Q: What does DFT (PBEsol) give for interstitial S at the 1/2⟨110⟩ edge dislocation in Ag (Fm-3m) (Burgers vector 1/2⟨110⟩, line along ⟨112⟩, glide plane (111), one defect per 9.9 Å of line)?
A: The nearest-neighbor distance of S in the bulk is 2.37 Å and the Löwdin charge of S in the bulk is -0.69 e.